DFT results

Crystal; Case; Method; Remark; Highest occupied level of the slab (relative to vacuum) [eV]; Lowest unoccupied level of the slab (relative to vacuum) [eV]
amorphous HfO2 film surface with an areal OH density of 6.7/nm²; full inhibitor layer of octylphosphonic acid (bound by OctPO3H2 + OH* → PC8H17O3* + H* + H2O), 1.19 nm² cell, 5.0 molecules per nm²; r²SCAN+rVV10; "one patch of a glass that a learned potential made; sensitive to the site; the first product reacted further"; -6.27; -1.76
wurtzite-type CoO(0001) surface with a bridging OH coverage of 5.7 nm⁻² (model of the native oxide of Co); inhibitor layer of trimethoxy(propyl)silane (bound by Si(nPr)(OMe)3 + H* → SiC5H13O2* + CH4O), 1.40 nm² cell, 0.7 molecules per nm²; r²SCAN+rVV10; -; -4.24; -3.29